Calculated properties

r2SCAN with half a core hole predicts that an O atom (neighbours Ga at 2.08 Å (which has 5 O), In at 2.14 Å (6 O), In at 2.19 Å (6 O), In at 2.22 Å (6 O)) in amorphous indium-gallium oxide (2:1 In:Ga) (melt-quench model no. 6, without defects, 1 eV smearing, energy calibration from the experimental ZnO peak position) (remark: not checked against measurements; a learned potential made the glass) has an absolute height of the 1st of 3 peaks in the oxygen K-edge absorption spectrum of 1.31 Mb, an O K-edge XANES peak height (absolute cross section, 2nd of 3 peaks) of 1.04 Mb and a σ$_{abs}$ at the 3rd of 3 O K-edge peaks of 0.41 Mb.

LAK with a full core hole on r2SCAN geometries gives an O atom (neighbours Zn at 1.90 Å (which has 4 O), Zn at 1.91 Å (4 O), Zn at 1.93 Å (4 O)) in amorphous gallium-zinc oxide (1:1 Ga:Zn) (melt-quench model no. 6, without defects, 1 eV smearing, energy calibration from the experimental ZnO peak position) (remark: not checked against measurements; a learned potential made the glass) an absolute height of the 1st of 5 peaks in the oxygen K-edge absorption spectrum of 1.01 Mb, an O K-edge XANES peak height (absolute cross section, 2nd of 5 peaks) of 0.73 Mb, a σ$_{abs}$ at the 3rd of 5 O K-edge peaks of 0.60 Mb, a maximum cross-section of the 4th of 5 peaks in the O K-edge absorption spectrum of 0.56 Mb and a maximum cross-section of the 5th of 5 peaks in the O K-edge absorption spectrum of 0.37 Mb.

r2SCAN with a full core hole gives an O atom (neighbours Ga at 1.80 Å (which has 4 O), Ga at 1.83 Å (4 O), In at 2.17 Å (6 O)) in reduced-density amorphous InGaZnO$_{4}$ (ρ = 5.53 g cm⁻³) (melt-quench model no. 7, without defects, 1 eV smearing, energy calibration from the experimental ZnO peak position) (remark: not checked against measurements; a learned potential made the glass) an absolute height of the 1st of 3 peaks in the oxygen K-edge absorption spectrum of 0.74 Mb, an O K-edge XANES peak height (absolute cross section, 2nd of 3 peaks) of 1.28 Mb and a σ$_{abs}$ at the 3rd of 3 O K-edge peaks of 0.35 Mb.

LAK with a full core hole on r2SCAN geometries predicts that an O atom (of a hydroxyl; neighbours Zn at 2.10 Å (which has 4 O), In at 2.24 Å (6 O), In at 2.30 Å (6 O); H at 0.984 Å; 0.98 Å from the defect) at interstitial H (charge +1; as a hydroxyl; nearest metals Zn at 2.4 Å, Zn at 2.4 Å, In at 2.5 Å, In at 2.6 Å and In at 2.7 Å) in amorphous In-Ga-Zn oxide (In:Ga:Zn = 2:1:3) (1 eV broadening, energy scale calibrated to ZnO's measured peak) (remark: not checked against measurements; a learned potential made the glass) has an absolute height of the 1st of 2 peaks in the oxygen K-edge absorption spectrum of 1.19 Mb and an O K-edge XANES peak height (absolute cross section, 2nd of 2 peaks) of 1.09 Mb.

r2SCAN with half a core hole predicts that an O atom (neighbours Ga at 1.86 Å (which has 4 O), Ga at 1.90 Å (4 O), Ga at 1.92 Å (4 O); 3.82 Å from the defect) at an O vacancy (charge +2; the missing O was bonded to 1 In and 2 Ga; nearest metals In at 1.9 Å, Ga at 2.0 Å, Ga at 2.6 Å, Ga at 2.7 Å and In at 3.3 Å) in amorphous indium-gallium oxide (1:5 In:Ga) (1 eV smearing, energy calibration from the experimental ZnO peak position) (remark: not checked against measurements; a learned potential made the glass; includes a lasting rearrangement of the glass) has an absolute height of the 1st of 3 peaks in the oxygen K-edge absorption spectrum of 1.46 Mb, an O K-edge XANES peak height (absolute cross section, 2nd of 3 peaks) of 1.19 Mb and a σ$_{abs}$ at the 3rd of 3 O K-edge peaks of 0.35 Mb.

r2SCAN with a full core hole gives an O atom (neighbours Ga at 1.89 Å (which has 4 O), Ga at 1.90 Å (5 O), In at 2.18 Å (6 O)) in amorphous In-Ga-Zn oxide (In:Ga:Zn = 1:4:1) (defect-free, quenched sample 1, 1 eV broadening, energy scale calibrated to ZnO's measured peak) (remark: not checked against measurements; a learned potential made the glass) an absolute height of the 1st of 2 peaks in the oxygen K-edge absorption spectrum of 1.35 Mb and an O K-edge XANES peak height (absolute cross section, 2nd of 2 peaks) of 0.86 Mb.

LAK with a full core hole on r2SCAN geometries predicts that an O atom (neighbours Ga at 1.91 Å (which has 4 O), Zn at 1.96 Å (4 O), In at 2.24 Å (6 O), In at 2.33 Å (6 O); 2.3 Å from the defect) at an O vacancy (charge +2; the missing O was bonded to 1 In and 2 Ga; nearest metals In at 2.0 Å, Ga at 2.6 Å, Ga at 2.7 Å, Zn at 3.1 Å and Zn at 3.3 Å) in amorphous InGaZnO_x (In/Ga/Zn molar ratio 2/1/1) (1 eV smearing, energy calibration from the experimental ZnO peak position) (remark: not checked against measurements; a learned potential made the glass) has an absolute height of the 1st of 4 peaks in the oxygen K-edge absorption spectrum of 0.80 Mb, an O K-edge XANES peak height (absolute cross section, 2nd of 4 peaks) of 0.69 Mb, a σ$_{abs}$ at the 3rd of 4 O K-edge peaks of 0.58 Mb and a maximum cross-section of the 4th of 4 peaks in the O K-edge absorption spectrum of 0.39 Mb.